Computed values

Cs2TiI4 [Fmmm, #69]
functional: DFT-HSE06
theoretical least direct gap: 2.67 eV
theoretical band gap with spin-orbit coupling: 2.52 eV